Task: estimate the RPBE at r²SCAN's lattice result for B on Si's site next to N on Si's site in diamond cubic Si [Fd-3m] (charge 0, C3v symmetry).
Answer: N–Si separation averaged over 3 neighbours of the defect's nitrogen atom (64-site supercell, single-k-point sampling) 1.861 Å and B–Si separation averaged over 3 neighbours of the defect's boron atom (64-site supercell, single-k-point sampling) 2.032 Å

Task: estimate the RPBE at r²SCAN's lattice result for the Mg_Si–N_C pair in 4H-silicon carbide (4H polytype, charge -1, Cs symmetry).
Answer: mean separation of the defect's nitrogen atom from 3 neighbouring silicon atoms 1.823 Å